Calculated properties

| Crystal | Symmetry | System | Theory | Remark | Result |
|---|---|---|---|---|---|
| Nb5SiAs2 | C2/c | neutral Nb-on-As antisite, 32-atom cell | HSE06 | - | density of states within about 0.4 eV of the Fermi level 0.416 states/eV per atom |
| A15 Mo$_3$Ge | Pm$\bar{3}$n, #223 | - | r2SCAN | - | density of states within about 0.4 eV of the Fermi level 0.486 states/eV per atom |
| W-Pd-Sn compound WPd$_{12}$Sn$_3$ | P4/mmm, #123 | platinum-on-palladium substitution (PtPd) (site 3 of 5), 8.33% Pt substitution | r²SCAN+SOC | - | density of states within about 0.4 eV of the Fermi level 0.479 states/eV per atom |
| silver tin antimonide AgSn$_2$Sb$_3$ | Cc, #9 | indium-on-tin substitution (InSn) (site 2 of 2), 1 of 12 replaced | PBEsol | - | density of states within about 0.4 eV of the Fermi level 0.209 states/eV per atom |
| HfZrSbAs | P6$_3$mc, #186 | - | HSE06 | - | density of states within about 0.4 eV of the Fermi level 0.240 states/eV per atom |
| Hf-Pt-Ni compound HfPt$_2$Ni | P4/mmm, #123 | tantalum-on-hafnium substitution (TaHf), 1 of 8 replaced | r²SCAN+rVV10 | - | density of states within about 0.4 eV of the Fermi level 0.444 states/eV per atom |
| Sr-Ag-In compound Sr$_3$Ag$_8$In$_3$ | C2/m, #12 | neutral silver monovacancy (VAg) (6-fold site), 28-atom supercell | PBEsol | - | density of states within about 0.4 eV of the Fermi level 0.457 states/eV per atom |
| Ca-Ga-Al compound Ca$_2$GaAl | Cmcm, #63 | silicon-on-aluminum substitution (SiAl), 1 of 8 replaced | HSE06 | - | density of states within about 0.4 eV of the Fermi level 0.471 states/eV per atom |
| TaCo2Al | Fm-3m | Cu substituting for Al, 1 in 8 | HSE06 | - | density of states within about 0.4 eV of the Fermi level 0.375 states/eV per atom; spin polarisation near the Fermi level -4.35 %; net spin moment of the cell 15.87 μB; largest spin moment on one atom 1.403 μB |
| tantalum rhodium silicide TaRhSi | Pnma, #62 | vanadium-on-tantalum substitution, 1 of 8 replaced | PBEsol | doubtful: the average over energy may be far from the value at the Fermi level itself, and can even change the other way | density of states within about 0.4 eV of the Fermi level 0.399 states/eV per atom |
| ScZnGaAl | Pmmm | Ta substituting for Sc, 1 in 8 | HSE06 | - | density of states within about 0.4 eV of the Fermi level 0.245 states/eV per atom |
| calcium chromium fluoride CaCrF$_6$ | R$\bar{3}$, #148 | neutral fluorine monovacancy (VF), 32-atom supercell | PBEsol | - | density of states within about 0.4 eV of the Fermi level 0.503 states/eV per atom; spin polarisation near the Fermi level 100 %; net spin moment of the cell 9 μB; largest spin moment on one atom 2.066 μB |